DFT results

r2SCAN predicts that the (321) surface of Ta4Pt5Ge5 in I-4 (remark: may be polar) has a surface energy of 1.97 J/m².
r2SCAN predicts that TiSnBO3N in P3 has a volume of 15.3 Å³ per atom.
r2SCAN gives orthorhombic LaInO3 a density of 7.12 g/cm³, an energy above competing phases of -31 meV/atom and a cohesive energy of 5.76 eV/atom.
r2SCAN gives the (111) surface of Ni2As in P4/nmm (no spin) a work function of 4.85 eV.
r2SCAN predicts that Ti2NbAu2B4 in C2/m, No. 12 has a formation energy of -0.76 eV per atom.
r2SCAN gives Be2SiO4(21-31) in R-3, No. 148 an ionization energy of 7.73 eV.
r2SCAN predicts that YZnAsO in R-3m, No. 166 has a magnetic moment of 0.00 μB per atom.
r2SCAN gives Sn5As6 in R3m (no spin) a volume of 25.7 Å³ per atom.
r2SCAN gives Lu2Hf2ZrC2N3 in I4/mmm a formation energy of -1.64 eV per atom.
r2SCAN predicts that Th2Ir2In in Cmmm has a volume of 24.3 Å³ per atom.
r2SCAN+U gives WAs2O7 in P1 a density of 4.90 g/cm³ and an energy above competing phases of 22 meV/atom.
r2SCAN+rVV10 predicts that BaHo2Te4 in Pnma, No. 62 has a bulk modulus of 45 GPa.